K3WO3F3 (space group #146), Va_O⁰, 30-atom cell, from the pure elements; HSE (remark: doubtful: it includes the strain energy of another functional's geometry); formation energy: 5.16 eV
Sn3GeSi6 (space group Cm), neutral Si vacancy (site 2 of 6), 30-atom cell, from the pure elements; SevenNet-l3i5 (machine-learned potential) (remark: doubtful: a label or description may not fit the structure that was computed); formation energy: 0.83 eV
CrTiHfN3 (space group #156), (11-20) slab, 4.6 Å film; GGA-PBEsol (remark: not the ground state; doubtful); surface energy: 2.90 J/m2
CsBr2 (space group #12); PET-OMAD-S (machine-learned potential); volume: 44.3 Å³/atom
Cs2TaBr6 (space group #225), (110) slab, 3.8 Å film; SOGGA; work function: 3.52 eV
In3Ga4As2Sb5 (space group #1); r²SCAN; lattice constant a: 4.362 Å; lattice constant b: 9.786 Å; lattice constant c: 10.72 Å
MgIn2Se4 (space group I-42m), (101) surface, 5.2 Å film; HSE; electron affinity: 4.55 eV
CoAgCu5 (space group #160), (11-20) slab, 3.9 Å film; r²SCAN; theoretical band gap: 0.00 eV
Ti2AgCu3 (space group #156), (11-20) slab, 5.4 Å film; r²SCAN; mean distance to the nearest neighbour: 2.503 Å; distance between the film's outermost nuclei: 4.368 Å; shortest distance between two atoms: 2.314 Å
Cu3Sn (space group #194); r²SCAN; lattice constant a: 5.542 Å; lattice constant c: 4.241 Å; density: 9.106 g/cm³; mean distance to the nearest neighbour: 2.612 Å; mean distance from Sn to its 12 nearest neighbours: 2.750 Å; vs observed: Cu3Sn (phase not stated): density 8.9 g/cm³ (298 K)
PbSnS2 (space group P21/c); rVV10; theoretical widest gap near the Fermi level: 0.970 eV; theoretical gap between filled and empty levels: 0.970 eV; vs observed: PbSnS2 (Pnma): optical gap 1.05 eV
LaCr2Si2C (space group #123), Mo_Cr, 1 in 8; GGA-PBEsol; substitution energy: 0.03 eV
ordered PtGe0.5Sn0.5 (space group #59); GGA-PBEsol (remark: without LO-TO splitting); highest zone-center phonon frequency: 221 cm-1
ZnSi2O5 (space group #63), (001) slab, 4.9 Å film; mTASK; ionization energy: 7.29 eV
RhPdZnGa (space group #99), Pd_Zn⁰, 32-atom cell, from the pure elements; GGA-PBEsol; formation energy: 0.67 eV
Ti2CF2, Va_C⁰ in a sheet, 45-atom cell, from the pure elements; HSE (remark: doubtful: it includes the strain energy of another functional's geometry); formation energy: 3.42 eV
ordered Bi2S0.5Se2.5 (space group #8); HSE06+D3; density: 7.300 g/cm³; mean distance to the nearest neighbour: 2.842 Å; lattice constant a: 19.76 Å; lattice constant b: 4.113 Å; lattice constant c: 7.122 Å; β of the conventional cell: 96.97 °
M-dysprosium niobate, (010) slab, 10.9 Å film; GGA-PBEsol; work function: 5.80 eV
Nb2Mn3Rh (space group #194); AM05; density of states within about 0.4 eV of the Fermi level: 1.122 states/eV per atom
YbFe4Ge2 (space group P42/mnm), (100) surface, 7.1 Å film; SevenNet-l3i5 (machine-learned potential); surface energy: 0.92 J/m2
BaNiRuGe2 (space group #119), Ru_Ni⁰, 25-atom cell; GGA-PBEsol; density of states within about 0.4 eV of the Fermi level: 0.408 states/eV per atom
KRhSe2 (space group #164); LAK (remark: doubtful: it includes the strain energy of another functional's geometry); formation energy: -0.86 eV/atom
zinc blende lithium chloride, Cd_Li, 1 in 27; r2SCAN+rVV10; net spin moment of the cell: 1 μB; largest spin moment on one atom: 0.357 μB
Sr3TiCr2O9 (space group P3m1), neutral Sr vacancy (site 1 of 2), 45-atom cell; HISS; net spin moment of the cell: 2 μB; largest spin moment on one atom: 1.712 μB
L12 TaRh3 (space group #221), Ru_Ta, 1 in 8; optB88-vdW (remark: doubtful: it includes the strain energy of another functional's geometry); substitution energy: 3.20 eV
TaW3S2Se6 (space group #6); GFN1-xTB (tight binding); density of states within about 0.4 eV of the Fermi level: 0.342 states/eV per atom
Ti2NbSi6 (space group #21), (001) slab, 19.7 Å film; HSE; theoretical band gap: 0.00 eV
ordered Mg0.5Zn0.5Se (space group #6); PET-OMat-S+D3(BJ) (machine-learned potential); shear modulus (Hill average): 19.69 GPa; Young's modulus (Hill average): 52.81 GPa; highest zone-centre vibration of the computed cell: 311.4 cm⁻¹; Poisson's ratio (Hill average): 0.341; longitudinal speed of sound in a polycrystal: 4.393 km/s; transverse speed of sound in a polycrystal: 2.156 km/s
YCuAs2 (space group C2/m), neutral Cu interstitial, 32-atom cell; r²SCAN; density of states within about 0.4 eV of the Fermi level: 0.165 states/eV per atom
Ag9Cu (space group #83); HISS; theoretical band gap: 0.00 eV
MnCoTe2 (space group #115), two-dimensional crystal, 3 layers; HSE; theoretical band gap: 0.00 eV
Cu2HgSiTe2S2 (space group Fmm2); AM05 (remark: doubtful: it includes the strain energy of another functional's geometry); formation energy: -0.16 eV/atom